Computed values

When Ca6SSe3Te2 (C2/m) is calculated with DFT-r2SCAN (remark: doubtful), the effective mass of electrons is 0.39 m_0. We ran r²SCAN-L on ScNi6P4 (P-6m2) (remark: doubtful: it includes the strain energy of another functional's geometry) and found that its formation energy from the elements is -0.65 eV atom⁻¹. When VSbO5 (P4/nmm) is calculated with r²SCAN+D3(BJ), the hole effective mass (harmonic mean over directions) is 1.693 m_0. When CoNbTa (Imma, #74) (constrained to the NbTaV lattice) is calculated with DFT-HSE06 (remark: without LO-TO splitting), the top zone-centre optical mode is 298 cm-1. When Pt2ScSn (P6_3/mmc, #194) is calculated with r²SCAN+D3(BJ)-ATM, the DOS within ~0.2 eV of EF is 0.390 states/eV per atom. We ran optPBE-vdW on Cu2NbSi4Ti (P4mm, #99) and found that its formation energy from the elements is -0.37 eV atom⁻¹. We ran DFT-HSE06 on AuCa2In4Ni (Amm2, #38) and found that its V/N is 22.8 Å^3/atom. We ran TPSS on grumiplucite (Bi2HgS4) (remark: doubtful: it includes the strain energy of another functional's geometry) and found that its formation energy from the elements is -0.33 eV atom⁻¹.